hybrid DFT (HSE06) predicts that an O dangling bond (backed by one Si) with added OH near the interface of SiO2 on Si0.75Ge0.25(001) strained to Si (5.4 Å from interface 1 on the amorphous SiO2 side) (remark: one site in one model; shallow levels aren't counted; a lower structure may be missing) has a stable charge across the gap of Si0.75Ge0.25 of 0.00 e.